rhombohedral Ba3Sb2O8 [R-3m]; r2SCAN meta-GGA (remark: has imaginary modes); largest imaginary phonon frequency -54 cm^-1; maximum phonon frequency 813 cm^-1; highest zone-centre LO frequency 813 cm^-1